low-density amorphous InGaZnO4 (4.75 g/cm³), Ga atom (neighbours O at 1.86, 1.87, 1.88 and 1.88 Å; nearest metal Ga at 2.68 Å; 2.51 Å from the defect) at an O vacancy (charge +2; the missing O was bonded to 2 Ga and 1 Zn; nearest metals Ga at 2.5 Å, Ga at 2.9 Å, Zn at 3.0 Å, Ga at 3.6 Å and In at 3.8 Å)
functional: LAK on r2SCAN geometries
remark: such values missed their lab check; a learned potential made the glass
quadrupole interaction constant C_Q of the ⁷¹Ga nucleus: 47.0 MHz
EFG tensor asymmetry: 0.11